Calculated properties

| crystal | functional | remark | result |
|---|---|---|---|
| rhombohedral AlF₃ (10-14) grown on SiO₂ (100) (P4₁2₁2), fit 2 | r²SCAN+rVV10 | - | smallest cross-interface atomic separation 1.65 angstrom |
| tetragonal FePd (100) contact to tetragonal CuAlS₂ (110) | r²SCAN+rVV10 with HSE06 band edges | this method failed a lab check: a barrier's change between two metals on one substrate | E_c − E_F at the interface 1.55 eV; E_F − E_v at the interface 1.58 eV |
| hexagonal Ti (0001) grown on rhombohedral InF₃ (0001) | r²SCAN+rVV10 | - | smallest cross-interface atomic separation 2.05 angstrom; dipole-induced potential shift at the interface -1.45 eV |
| cubic Co₂MnSi (111) grown on hexagonal ZnS (0001)A [4H polytype] | r²SCAN+rVV10 | this method failed a lab check: work of separation | work of separation 2.35 J/m2 |
| face-centered cubic Pt (110) grown on tetragonal Ti₅Si₄ (001), fit 2 | r²SCAN+rVV10 | - | work of separation 5.89 J/m2; smallest cross-interface atomic separation 2.28 angstrom; contact potential across the interface 1.39 eV |
| Fm-3m VH2(111) on P63mc AlN(10-10) | r²SCAN+rVV10 | this method failed a lab check: work of separation | work of separation 2.25 J/m2 |
| Fm-3m CaS(100) on R-3m RbLuS2(10-11), fit 3 | r²SCAN+rVV10 with HSE06 band edges | - | E_v(CaS) - E_v(RbLuS₂) 0.530 eV; E_c(CaS) - E_c(RbLuS₂) 0.693 eV |
| L12 VCo₃ | PBEsol | - | computed band gap E_g 0.0 eV |